DFT results

amorphous SiOₓ with x = 1.75 (modelled as Si40O70), one NH3 molecule, at one cell's bottleneck, in a ring of 7 Si and 6 O atoms, centred 2.39 Å from the nearest atom of the undisturbed glass, closest contact H to O 2.02 Å | PBE0-D3(BJ) on r2SCAN+rVV10 geometries (remark: not checked against measurements; the glass is a bond-switching model) | bottleneck energy of the easiest permeation path through the glass, relative to the permeant in vacuum 0.35 eV | activation energy for diffusion, from the most stable site to the top of the easiest path through the glass 1.04 eV